When a surface O atom (bonded to 2 Ti, and to Mo of the adsorbate; 0.1 Å above the adsorbate-free surface's top heavy atom) beside intact adsorbed MoOCl4 on bare anatase-phase TiO2 (101) substrate (surface coverage 0.86 nm⁻²) is calculated with r2SCAN+rVV10 (remark: partly dissociated, with a bond stretched by over 18%; at best metastable, as a reacted form is lower), the minimum O–Ti bond length is 2.07 angstrom, the longest O–Ti bond is 2.10 angstrom and the O–Mo(ads) bond length is 1.90 angstrom.